Simulation summary

With B2GP-PLYP-D3(BJ)//ωB97X-D3(BJ), we obtain for the gas-phase dissociative electron attachment e⁻ + SnMeCl2 → SnCl2 + CH3⁻ (remark: not checked against measurements) a thermochemical threshold energy at 0 K of 0.91 eV.
With LAK + Landauer transport, we obtain for the Σ41 (910)[001] symmetric tilt grain boundary in bcc W (remark: the same calculation in r2SCAN missed its lab check) a specific resistance of 0.629 fΩ m², a mean electron reflection probability of 32.9 % and a Landauer conductance per area of 0.5233 ×10¹⁵ S/m².
Calculations on CH4 adsorbed on Al/Ir-terminated IrAl(110) with rev-vdW-DF2 (remark: this method missed its lab check on binding energies) yield a harmonic free energy of adsorption at 10 Pa (200 °C) of 0.69 eV, a harmonic free energy of adsorption at 10 Pa (300 °C) of 0.84 eV and a harmonic free energy of adsorption at 10 Pa (400 °C) of 0.99 eV.
Calculations on the reaction Ni(dmap)2* + O* → Ni(CH3N(CH3)CH2C(CH3)O)(dmap)* + OH* on Ni(111) (dmap: 1-dimethylamino-2-propoxide) with harmonic transition-state theory on RPBE//rev-vdW-DF2 yield a log10 of the forward rate constant in s⁻¹ (200 °C, per site at unit coverages) of 0.7, a log10 of the forward rate constant in s⁻¹ (300 °C, per site at unit coverages) of 3.0, a log10 of the forward rate constant in s⁻¹ (400 °C, per site at unit coverages) of 4.7 and a log10 of the backward rate constant in s⁻¹ (300 °C, per site at unit coverages) of 7.7.
With B2GP-PLYP-D3(BJ)//ωB97X-D3(BJ), we obtain for the gas-phase dissociative electron attachment e⁻ + SiClBr2I → SiClBr2⁻ + I (remark: not checked against measurements) a thermochemical threshold energy at 0 K of 0.00 eV.
Calculations on a 6-atom Rh cluster on clean beta-phase Mo$_2$N(001) (lowest heaped or upright form) with DFT-PBEsol yield a shortest Rh-Rh distance within the cluster of 2.45 Å, a shortest distance to a surface N atom of 1.95 Å, a net Bader charge on the cluster of -2.13 e, a net Hirshfeld spin moment on the cluster of 0.0 μB and an adhesion energy against the free cluster frozen in this shape (positive if bound) of 20.58 eV.
Calculations on the homogeneous gas-phase protolytic reaction between SiHCl$_3$ and HCOOH producing SiCl$_3$OCHO and H$_2$ with CCSD(T)//ωB97X-D3(BJ) yield a reaction enthalpy at 298 K of -75.1 kJ/mol.
With harmonic transition-state theory on r2SCAN+rVV10//rev-vdW-DF2, we obtain for the reaction Al(dmap)Cl2* → AlCl2* + dmap* on Al/Ni-terminated NiAl(110) (dmap: 1-dimethylamino-2-propoxide) (remark: the same calculation in rev-vdW-DF2 missed its lab check on barriers; an adsorbate has partly split; DFT didn't follow the whole path) a log10 of the forward rate constant in s⁻¹ (200 °C) of -0.1, a log10 of the forward rate constant in s⁻¹ (300 °C) of 2.2 and a log10 of the forward rate constant in s⁻¹ (400 °C) of 3.9.
With r2SCAN on r2SCAN+rVV10 geometries, we obtain for a C atom (bonded to 3 H and O; one of 5 alike) of gaseous pentamethoxotantalum (Ta(OMe)5) (isolated molecule) a Bader charge of C (ground state) of 0.57 e, a Bader charge of C (with the core hole, counting its charge) of -0.54 e and a range of the initial-state C 1s shifts over the like atoms (highest less lowest) of 0.13 eV.
Calculations on cation-codoped polar orthorhombic ZrO$_2$ containing Ca (3.12% of cation sites) and Nb (6.25% of cation sites) (stress-free, one quasi-random Zr29Nb2CaO64 cell) with DFT-HSE06 (remark: not checked against measurements) yield a lattice constant a of 5.271 Å, a lattice constant b of 5.053 Å and a lattice constant c of 5.084 Å.
Calculations on the scission of the Si-N bond of Si(NH$_2$)$_2$(OH)-N(SiH$_3$)$_2$ (a Si3N4 model cluster) by OH⁻ in aqueous solution (3 further explicit waters, etchant at 1 mol/L, associative path) with r2SCAN-D4/SMD//B3LYP-D4 (remark: this method missed its lab check; the change with temperature is unreliable; ωB97M-V's Si-N barriers are far below those from measured etch rates) yield a log10 of the Eyring rate per bond in s⁻¹ (80 °C, 1 mol/L of etchant) of 3.8.
With RPBE//rev-vdW-DF2, we obtain for the reaction cyclo[CH(SiCl$_2$)CHCHCHCH]* → (Cp)* + SiCl$_2$* on Co/Si-terminated CoSi(100) an activation barrier from the adsorbed reactant of 0.47 eV.